Simulation summary

According to r2SCAN+rVV10, AlAg₂Te₃ (Cc) has a bulk modulus K of 49 GPa.

According to r2SCAN, SnAl₂Pd₈ (C2/m) has a bulk modulus K of 160 GPa.

At the r2SCAN level, TbTl (Pm-3m) shows a bulk modulus K of 61 GPa.

At the r2SCAN level, Sc5ZrAl3 (P63/mcm) shows a bulk modulus K of 78 GPa.